Compound, System, Method, Remark, Result
amorphous In-Ga-Zn oxide (In:Ga:Zn = 3:1:1), "O atom (bonded to 2 In and 1 Ga; to 3 In and 1 Ga without the defect; 3.05 Å from the defect) at an O vacancy (charge +2; the missing O was bonded to 1 In and 2 Ga; nearest metals Ga at 2.1 Å, Ga at 2.2 Å, In at 2.8 Å, In at 3.4 Å and In at 3.5 Å)", r²SCAN, such values missed their lab check; a learned potential made the glass, quadrupole coupling C_Q of ¹⁷O 3.82 MHz; field-gradient asymmetry η 0.51
amorphous In-Ga-Zn oxide (In:Ga:Zn = 3:2:1), "O atom (bonded to 2 In and 1 Ga at 1.83 to 2.13 Å) (the higher in coupling of 2 such), defect-free, quenched sample 5", LAK on r²SCAN geometries, such values missed their lab check; a learned potential made the glass, quadrupole coupling C_Q of ¹⁷O 5.52 MHz
amorphous In-Ga oxide (In:Ga = 1:5), "O atom (bonded to 3 Ga; 2.65 Å from the defect) at interstitial H (charge +1; as a hydroxyl; nearest metals Ga at 2.4 Å, Ga at 2.5 Å, In at 2.5 Å, Ga at 2.7 Å and Ga at 3.3 Å)", LAK on r²SCAN geometries, such values missed their lab check; a learned potential made the glass, quadrupole coupling C_Q of ¹⁷O 7.06 MHz
glassy In₂O₃, "O atom (bonded to 4 In; 2.46 Å from the defect) at an O vacancy holding two H (charge 0; as two H on metals; the missing O was bonded to 4 In; nearest metals In at 2.1 Å, In at 2.2 Å, In at 2.4 Å, In at 2.9 Å and In at 3.9 Å)", LAK on r²SCAN geometries, such values missed their lab check; a learned potential made the glass, quadrupole coupling C_Q of ¹⁷O 1.79 MHz
amorphous In-Ga oxide (In:Ga = 2:1), "O atom (bonded to 3 In and 1 Ga; 2.95 Å from the defect) at an O vacancy holding one H (charge -1; as H on metal; the missing O was bonded to 4 In; nearest metals In at 2.0 Å, In at 2.2 Å, In at 2.4 Å, In at 2.6 Å and Ga at 3.4 Å)", LAK on r²SCAN geometries, "such values missed their lab check; a learned potential made the glass; it may ionize in a larger cell; metals trap two of the electrons, and in HSE06 such forms are almost never as stable as charge +1; includes a lasting rearrangement of the glass", quadrupole coupling C_Q of ¹⁷O 3.24 MHz
a-In–Ga–Zn–O with cation ratio In:Ga:Zn = 5:1:6, "O atom (bonded to 4 In at 2.16 to 2.26 Å), pristine, quenched model 6", LAK on r²SCAN geometries, such values missed their lab check; a learned potential made the glass, quadrupole coupling C_Q of ¹⁷O 1.63 MHz
"indium gallium oxide (amorphous, 1 In per 1 Ga)", "O atom (bonded to 1 In and 2 Ga at 1.83 to 2.20 Å), pristine, quenched model 5", LAK on r²SCAN geometries, such values missed their lab check; a learned potential made the glass, quadrupole coupling C_Q of ¹⁷O 4.56 MHz
a-In–Ga–Zn–O with cation ratio In:Ga:Zn = 4:1:1, "O atom (bonded to 3 In and 1 Zn; 2.61 Å from the defect) at an O vacancy with one H 3.6 Å away (charge -1; as H on metal; the missing O was bonded to 2 In, 1 Ga and 1 Zn; the metals nearest to the vacant site are Zn at 1.8 Å, In at 1.8 Å, Zn at 2.5 Å, In at 2.7 Å and In at 3.5 Å)", HSE06 on r²SCAN geometries, "such values missed their lab check; a learned potential made the glass; it may ionize in a larger cell; metals trap two of the electrons, and in HSE06 such forms are almost never as stable as charge +1", quadrupole coupling C_Q of ¹⁷O 2.55 MHz